Relaxed structures from a DFT study of these cases:
- an O vacancy with added S near the interface of Si4O5N2 on Si(001)
- an O vacancy near the interface of Si4O5N2 on Si(001)

They can include metastable forms and reference structures, such as a clean host or a free molecule. Learned potentials proposed many of the starting structures, and made any amorphous part.

A periodic cell (H6N22O53SSi154, charge +1, net moment 1 μB), relaxed in r2SCAN:
236
Lattice="11.5491 0 0 0 11.5491 0 -0.5436 -0.5228 28.8671" pbc="T T T"
O 10.904 7.302 0.177
O 0.386 11.341 0.305
O 3.3 11.32 0.338
Si 10.29 11.422 0.485
Si 2.192 3.546 0.625
Si 9.288 3.852 0.582
O 5.151 6.016 0.593
Si 4.572 7.527 0.648
Si 4.945 11.254 0.62
Si 5.201 3.28 0.81
Si 9.454 7.444 1.004
Si 2.269 7.574 1.002
Si 1.837 11.341 1.116
Si 9.551 1.787 1.811
O 5.553 8.066 1.835
Si 5.466 5.228 2.036
Si 1.781 5.511 2.012
Si 9.534 9.578 1.954
Si 5.486 1.457 2.133
Si 1.825 1.824 2.224
Si 9.357 5.519 2.243
Si 5.528 9.653 2.29
Si 1.807 9.402 2.373
Si 7.58 1.709 3.262
Si 11.344 1.849 3.403
Si 11.393 5.543 3.418
Si 7.374 5.595 3.427
Si 7.608 9.643 3.391
Si 3.635 5.539 3.494
Si 11.324 9.445 3.499
Si 3.688 1.712 3.615
Si 3.673 9.547 3.731
Si 7.489 3.636 4.735
Si 7.488 7.601 4.707
Si 7.577 -0.079 4.817
Si 11.349 7.485 4.803
Si 11.357 11.431 4.775
Si 3.689 3.67 4.91
Si 11.37 3.691 4.856
Si 3.69 7.491 4.868
Si 3.633 11.429 5.04
Si 9.401 7.514 6.128
Si 5.635 3.65 6.208
Si 1.738 3.663 6.229
Si 9.409 3.681 6.157
Si 1.727 7.516 6.177
Si 5.63 7.537 6.178
Si 1.659 11.416 6.242
Si 5.648 11.405 6.208
Si 9.473 11.423 6.183
Si 5.638 5.605 7.542
Si 9.415 5.609 7.532
Si 1.708 9.455 7.527
Si 5.609 9.463 7.542
Si 9.443 9.459 7.5
Si 5.615 1.742 7.58
Si 1.719 1.759 7.601
Si 9.454 1.771 7.558
Si 1.739 5.608 7.569
Si 3.673 1.724 8.908
Si 7.531 1.721 8.915
Si 11.361 1.752 8.945
Si 3.692 5.611 8.905
Si 7.527 5.605 8.936
Si 11.349 5.609 8.916
Si 3.645 9.474 8.863
Si 7.533 9.465 8.893
Si 11.354 9.463 8.893
Si 3.679 3.649 10.24
Si 7.514 3.639 10.239
Si 3.657 7.573 10.242
Si -0.173 -0.185 10.3
Si 7.523 -0.187 10.303
Si -0.175 3.668 10.277
Si -0.173 7.564 10.26
Si 7.526 7.56 10.262
Si 3.658 11.358 10.276
Si 1.771 3.625 11.62
Si 5.599 3.638 11.597
Si 9.424 3.593 11.579
Si 1.747 7.536 11.645
Si 5.581 7.638 11.597
Si 9.458 7.583 11.611
Si 1.762 -0.197 11.68
Si 5.568 -0.188 11.65
Si 9.454 -0.186 11.665
Si 5.545 5.649 12.796
Si 9.457 5.566 12.782
Si 1.756 5.555 12.938
Si 5.561 1.727 13.009
Si 9.443 1.725 13.041
Si 1.75 1.727 13.052
Si 1.803 9.437 13.072
Si 5.615 9.503 13.103
Si 9.451 9.47 13.064
Si 7.511 5.742 14.01
Si -0.245 5.365 14.177
Si 3.72 5.62 14.26
Si -0.182 1.661 14.432
Si 7.48 1.699 14.375
Si 3.674 1.767 14.444
Si -0.152 9.384 14.395
Si 3.712 9.446 14.522
Si 7.559 9.61 14.508
Si 7.333 3.838 15.27
Si -0.141 7.277 15.437
Si 7.542 7.519 15.552
Si 3.634 3.775 15.73
Si -0.164 -0.271 15.821
Si -0.27 3.577 15.801
Si 3.789 7.425 15.795
Si 3.717 -0.132 15.854
Si 7.622 -0.029 16.06
Si 9.074 3.843 16.739
Si 1.738 6.775 16.746
Si 5.639 4.436 16.795
Si 9.488 7.055 16.759
Si 5.807 6.786 16.939
H 1.727 1.656 17.047
Si 1.706 4.315 17.034
Si 1.735 0.153 17.092
Si 5.58 -0.048 17.335
N 9.292 5.403 17.412
Si 9.695 -0.026 17.477
O 8.313 2.739 17.759
S 1.061 8.448 17.912
O 6.066 3.957 18.34
O 5.363 10.117 18.253
N 5.663 1.355 18.431
N 9.669 7.633 18.395
O 10.271 1.141 18.518
O 1.98 3.73 18.543
O 6.303 6.994 18.492
O 9.464 10.256 18.462
Si 6.92 2.598 18.605
Si 9.67 6.012 18.949
Si 9.373 8.955 19.417
Si 1.854 0.013 19.456
O 11.128 5.506 19.455
N 3.578 -0.057 19.634
Si 4.444 9.982 19.613
O 3.443 8.698 19.707
Si 4.557 1.364 19.801
Si 1.825 8.518 19.844
Si 7.133 7.085 19.89
Si 10.863 1.378 20.035
N 1.043 1.552 19.99
Si 1.932 3.089 20.041
N 7.797 8.687 20.042
O 7.431 2.331 20.105
N 8.469 5.928 20.137
N 1.253 10.123 20.291
N 3.495 2.569 20.576
O 1.366 7.147 20.674
O 10.389 9.077 20.736
O 7.584 -0.274 20.833
Si 0.441 5.752 20.814
O 10.56 0.061 20.913
O 10.141 2.566 20.878
H 6.124 6.86 20.926
O 5.433 9.77 20.871
O 1.337 4.357 20.963
Si 7.038 9.776 21.107
Si 7.067 1.213 21.247
Si -0.156 10.276 21.256
N 5.386 1.209 21.351
Si 9.014 5.67 21.742
N 10.752 5.908 22.032
H 2.914 0.561 22.089
Si 3.894 1.651 22.082
Si 9.271 2.702 22.268
O 8.641 4.185 22.26
O 8.011 1.689 22.468
O 8.098 6.721 22.565
O 7.346 9.301 22.639
O 0.365 10.454 22.788
Si 7.236 7.84 23.334
O 5.645 7.461 23.371
O 10.218 2.435 23.544
O 3.958 2.07 23.659
H 1.27 4.755 23.741
Si 10.966 6.185 23.726
O 10.811 7.767 24.087
Si 0.971 10.941 24.237
H 7.082 4.392 24.331
N 0.863 5.478 24.319
O 3.222 8.113 24.345
O 2.498 -0.042 24.362
O 9.654 5.556 24.465
Si 4.704 7.53 24.686
O 0.079 0.618 24.785
Si 3.574 1.054 24.913
N 7.838 7.758 24.937
Si 10.46 1.708 24.965
N 7.114 4.96 25.167
N 0.875 9.511 25.166
Si 8.387 6.095 25.323
O 4.898 0.271 25.427
O 4.6 6.039 25.362
Si 10.902 8.778 25.358
O 9.785 9.941 25.428
O 9.165 0.946 25.575
Si 2.195 8.525 25.556
N 5.377 8.625 25.832
O 10.886 2.861 26
Si 1.35 5.571 25.973
Si 7.058 8.838 26.047
N 7.263 10.559 26.028
O 3.024 1.966 26.133
Si 5.732 5.156 26.155
O 1.808 7.1 26.227
Si 8.887 11.04 26.227
O 2.48 4.493 26.405
Si 5.923 -0.076 26.651
O 10.863 7.943 26.74
O 2.962 9.399 26.669
N 5.098 3.683 26.787
Si 3.403 3.3 27.004
N 0.011 5.287 27.026
N 8.868 6.158 26.953
Si 4.454 9.106 27.178
O 6.484 1.303 27.296
Si -0.409 3.657 27.368
O 6.285 6.041 27.414
Si 10.453 6.533 27.435
O 7.45 8.388 27.567
O 9.225 -0.503 27.823
Si 6.086 2.762 27.91
Si 7.618 6.798 27.947
N 5.101 10.543 27.89
O 0.731 2.834 28.162
O 4.37 7.893 28.227
O 7.453 3.442 28.449
O 9.932 3.659 28.415
H 1.205 7.308 28.519
N 3.194 2.983 28.724

A periodic cell (H6N22O53SSi154), relaxed in HSE06:
236
Lattice="11.5491 0 0 0 11.5491 0 -0.5436 -0.5228 28.8671" pbc="T T T"
O 10.909 7.293 0.176
O 0.383 11.345 0.322
O 3.296 11.315 0.344
Si 10.292 11.42 0.516
Si 2.195 3.557 0.647
Si 9.292 3.839 0.594
O 5.152 6.026 0.613
Si 4.936 11.248 0.637
Si 4.569 7.532 0.678
Si 5.188 3.293 0.829
Si 9.465 7.444 1.01
Si 2.268 7.573 1.036
Si 1.837 11.343 1.132
Si 9.558 1.785 1.831
O 5.548 8.069 1.861
Si 1.787 5.51 2.034
Si 9.545 9.575 1.968
Si 5.477 1.46 2.133
Si 5.462 5.235 2.054
Si 1.834 1.825 2.229
Si 9.361 5.515 2.244
Si 5.525 9.66 2.301
Si 1.808 9.412 2.386
Si 7.576 1.711 3.267
Si 11.353 1.851 3.417
Si 11.394 5.546 3.433
Si 7.378 5.598 3.435
Si 7.611 9.643 3.395
Si 3.637 5.55 3.515
Si 11.329 9.442 3.518
Si 3.691 1.717 3.629
Si 3.677 9.555 3.744
Si 7.49 3.635 4.739
Si 7.49 7.603 4.713
Si 7.577 -0.076 4.819
Si 11.348 7.484 4.815
Si 11.36 11.435 4.779
Si 3.694 3.674 4.918
Si 11.373 3.692 4.864
Si 3.689 7.502 4.878
Si 3.632 11.438 5.048
Si 9.401 7.515 6.138
Si 1.741 3.668 6.237
Si 5.638 3.654 6.217
Si 9.408 3.684 6.163
Si 1.727 7.518 6.188
Si 5.632 7.542 6.186
Si 1.66 11.419 6.249
Si 5.649 11.408 6.212
Si 9.475 11.426 6.186
Si 5.643 5.61 7.549
Si 9.413 5.611 7.539
Si 1.704 9.46 7.531
Si 5.61 9.467 7.547
Si 9.442 9.463 7.504
Si 5.617 1.743 7.582
Si 1.718 1.762 7.605
Si 9.453 1.772 7.562
Si 1.74 5.612 7.577
Si 3.674 1.728 8.909
Si 7.531 1.725 8.921
Si 11.361 1.757 8.95
Si 3.694 5.614 8.911
Si 7.527 5.608 8.945
Si 11.349 5.612 8.923
Si 3.643 9.479 8.865
Si 7.534 9.471 8.898
Si 11.354 9.469 8.898
Si 7.514 3.641 10.245
Si 3.681 3.651 10.243
Si 3.657 7.579 10.245
Si -0.175 -0.18 10.306
Si 7.523 -0.183 10.31
Si -0.176 3.671 10.283
Si -0.176 7.569 10.264
Si 7.528 7.566 10.268
Si 3.657 11.361 10.278
Si 1.773 3.631 11.62
Si 5.599 3.641 11.6
Si 9.423 3.597 11.583
Si 1.746 7.54 11.645
Si 5.58 7.645 11.598
Si 9.459 7.589 11.615
Si 1.763 -0.191 11.681
Si 5.566 -0.183 11.652
Si 9.454 -0.179 11.672
Si 9.457 5.571 12.783
Si 5.547 5.654 12.794
Si 1.757 5.559 12.939
Si 5.561 1.73 13.011
Si 9.442 1.732 13.047
Si 1.749 1.734 13.053
Si 1.802 9.442 13.072
Si 5.616 9.508 13.105
Si 9.449 9.475 13.068
Si 7.51 5.748 14.003
Si -0.245 5.371 14.172
Si 3.723 5.624 14.255
Si -0.181 1.67 14.431
Si 7.479 1.706 14.373
Si 3.673 1.774 14.439
Si -0.152 9.39 14.393
Si 3.712 9.447 14.518
Si 7.558 9.615 14.509
Si 7.336 3.848 15.267
Si -0.141 7.281 15.434
Si 7.545 7.518 15.548
Si 3.634 3.783 15.724
Si -0.169 -0.264 15.817
Si 3.714 -0.127 15.846
Si -0.274 3.587 15.799
Si 3.796 7.425 15.79
Si 7.618 -0.02 16.058
Si 9.073 3.853 16.733
Si 1.744 6.769 16.727
Si 5.639 4.439 16.783
Si 9.489 7.055 16.753
Si 5.813 6.785 16.933
H 1.725 1.667 17.026
Si 1.706 4.316 17.023
Si 1.734 0.162 17.078
Si 5.572 -0.038 17.326
N 9.298 5.409 17.418
Si 9.689 -0.02 17.47
O 8.305 2.743 17.747
S 1.071 8.441 17.898
O 5.357 10.132 18.249
O 6.058 3.954 18.329
N 5.654 1.362 18.423
N 9.666 7.64 18.39
O 10.264 1.136 18.525
O 1.978 3.737 18.536
O 6.312 6.998 18.487
O 9.459 10.26 18.45
Si 6.914 2.6 18.589
Si 9.671 6.024 18.948
Si 1.853 0.021 19.438
Si 9.376 8.965 19.407
O 11.124 5.521 19.464
N 3.575 -0.047 19.628
Si 4.442 9.995 19.605
O 3.446 8.71 19.701
Si 4.553 1.373 19.791
Si 1.829 8.524 19.827
Si 7.142 7.098 19.882
Si 10.865 1.374 20.033
N 1.042 1.558 19.977
Si 1.928 3.097 20.031
N 7.803 8.7 20.04
O 7.426 2.326 20.088
N 8.476 5.945 20.141
N 1.257 10.127 20.271
N 3.488 2.572 20.57
O 1.372 7.157 20.664
O 10.398 9.086 20.721
Si 0.444 5.765 20.813
O 7.579 -0.269 20.855
O 10.578 0.061 20.918
O 10.145 2.551 20.892
H 6.13 6.876 20.918
O 5.433 9.78 20.859
O 1.336 4.367 20.954
Si 7.034 9.779 21.106
Si 7.06 1.223 21.238
Si -0.141 10.274 21.246
N 5.38 1.222 21.337
Si 9.02 5.683 21.744
N 10.757 5.927 22.035
H 2.914 0.557 22.081
Si 3.889 1.65 22.072
O 8.661 4.192 22.249
Si 9.268 2.703 22.272
O 7.992 1.711 22.459
O 8.089 6.719 22.567
O 7.329 9.292 22.634
O 0.388 10.437 22.775
Si 7.224 7.836 23.335
O 5.636 7.459 23.379
O 3.961 2.061 23.649
O 10.189 2.426 23.563
H 1.257 4.758 23.739
Si 10.962 6.194 23.731
O 10.809 7.772 24.103
Si 0.975 10.932 24.227
H 7.087 4.39 24.346
N 0.852 5.476 24.322
O 2.492 -0.029 24.358
O 3.226 8.101 24.357
O 9.644 5.568 24.456
Si 4.707 7.525 24.702
O 0.064 0.6 24.757
Si 3.578 1.056 24.912
N 7.825 7.761 24.937
Si 10.457 1.692 24.976
N 7.117 4.964 25.175
N 0.882 9.508 25.164
Si 8.384 6.105 25.325
O 4.892 0.263 25.428
O 4.614 6.036 25.374
Si 10.909 8.776 25.376
O 9.785 9.928 25.469
O 9.174 0.929 25.603
Si 2.196 8.514 25.562
N 5.372 8.622 25.846
O 10.909 2.834 26.009
Si 1.344 5.561 25.975
N 7.259 10.558 26.045
O 3.04 1.976 26.127
Si 7.051 8.838 26.056
Si 5.742 5.155 26.171
O 1.804 7.088 26.224
Si 8.885 11.029 26.263
O 2.478 4.487 26.398
Si 5.909 -0.081 26.662
O 10.887 7.932 26.748
O 2.96 9.379 26.677
N 5.101 3.688 26.802
N 8.876 6.172 26.947
Si 3.405 3.305 27.015
N 0.005 5.273 27.023
Si 4.45 9.099 27.198
O 6.453 1.301 27.304
Si -0.411 3.642 27.377
O 6.303 6.037 27.425
Si 10.461 6.527 27.44
O 7.451 8.385 27.569
Si 6.074 2.759 27.933
N 5.09 10.539 27.898
O 9.213 11.037 27.855
Si 7.632 6.801 27.952
O 0.724 2.843 28.19
O 4.367 7.894 28.252
O 9.911 3.64 28.395
O 7.446 3.415 28.477
H 1.214 7.281 28.544
N 3.189 2.997 28.728
